compound; system; method; remark; Co 2p3/2 chemical shift referenced to the substrate's own Co 2p3/2 line [eV]
uncovered (0001) face of cobalt; "surface Co atom (bonded to 9 Co, and to Cl of the adsorbate; level with the adsorbate-free surface's top heavy atom; one of 8 alike) beside reacted InCl3 (split into In (on Co) and 3 × Cl (on Co)), adsorbed at an areal density of 1.19/nm²"; RPBE ΔSCF on r2SCAN+rVV10 geometries; "its lab check passed, but had no case like this; other products may be lower; about the mean of a spin-split line"; -0.22